First-principles data

We ran r2SCAN+U+V (U and V by linear response) on MnSbTe2I (P3m1) (element: Mn) and found that its r2SCAN+U+V band gap is 0.92 eV.
We ran LDA against the same mixture on CaBeGe (P4/nmm) (compare: mixture) and found that its LDA decomposition energy (compound minus competing-phase mixture) is 53 meV atom⁻¹.
We ran r²SCAN on the potassium lithium aluminum selenide K2Li3AlSe4 (C222) and found that its frequency of the highest optical mode at q = 0 neglecting LO–TO splitting is 459 cm⁻¹, its wavenumber of the most intense Raman band is 193 cm⁻¹, its differential Raman cross-section per unit volume of the most intense peak above 50 cm⁻¹ is 256.4 10⁻⁹ per cm and steradian, its total Raman scattering efficiency above 50 cm⁻¹ (excluding LO modes) is 491.1 10⁻⁹ per cm and steradian and its integrated intensity of the strongest Raman peak relative to the total above 50 cm⁻¹ (LO modes excluded) is 52 %.
We ran Boltzmann equation in PET-MAD, on a structure that the potential relaxed and DFT didn't on the strontium scandium sulfide SrSc2S4 (Cmcm) (temperature: 300) and found that its ratio of coherences' conductivity κ_C to total lattice thermal conductivity at 300 K (Boltzmann equation, machine-learned force field) is 11 %, its 4ph share of the total scattering rate of heat-carrying phonons at 300 K (phonon BTE with an ML potential) is 13 % and its mean free path above which phonons carry half of the heat at 300 K (Boltzmann transport, machine-learned potential) is 10.3 nm.
We ran r²SCAN on LiZnGe (F-43m) and found that its formation enthalpy is -0.2 eV per atom.
When the lutetium copper sulfide LuCuS2 (P2_1/c) is calculated with r2SCAN+rVV10 (remark: without LO-TO splitting), the highest phonon wavenumber at q = 0 (without LO–TO splitting) is 338 cm⁻¹.
When Hf2ON2 (Immm) is calculated with HSE06, the calculated minimum direct band gap is 1.88 eV.
When Rb3H2(OH) (Cmc2_1) is calculated with r2SCAN+rVV10, the density is 3.17 g/cc, the energy relative to the most stable decomposition products is 25 meV atom⁻¹ and the cohesive energy of the solid is 2.52 eV per atom.
We ran r²SCAN on K5Nb4SbO15 (Cm) and found that its average volume per atom is 13 Å³ per atom.
When K2Sr2Sb4I3 (I4/mmm) is calculated with optB86b-vdW, the average volume per atom is 35 Å³ per atom.
We ran PBE on Sc2NF2 (P-3m1) (wavelength: 633, thickness: 10) and found that its minimum plasma frequency over polarization directions is 0.14 eV, its width of the transparency window above the lowest plasmon is 0.17 eV, its reflectance R at λ = 633 nm is 46 %, its localized surface plasmon resonance quality factor −ε_1/ε_2 at 633 nm is 0.00, its L* is 53 and its a* (redness/greenness) is 18.
We ran HSE06 on spinel Sn2SiN4 and found that its calculated band-gap energy is 2.9 eV.
We ran r²SCAN on Ce2N2Te (P-3m1) and found that its average volume per atom is 20 Å³ per atom.
When the thorium cobalt silicide ThCo2Si2 (I4/mmm) is calculated with r2SCAN+rVV10, the average volume per atom is 16 Å³ per atom.
When LiGaSeS (Cc) is calculated with a calculation of effective masses (r2SCAN on HSE06's structure, without spin-orbit coupling), the splitting between the spin-up and spin-down valence band maxima is 0.00 eV.
When the praseodymium ruthenium rhodium boride PrRuRh2B2 (P6_222) is calculated with r2SCAN+rVV10, the current spin polarization P (majority minus minority) is 0.0 %, the rms electron velocity at the Fermi level is 4.65 10⁵ m/s, the ω_p,min over all directions is 2.86 eV, the electron mean free path–resistivity product λρ_0 is 17.5 10⁻¹⁶ Ω m², the resistivity times electron mean free path along the axis where the product is smallest is 9.6 10⁻¹⁶ Ω m² and the resistivity–mean free path product along the least favorable axis is 29.5 10⁻¹⁶ Ω m².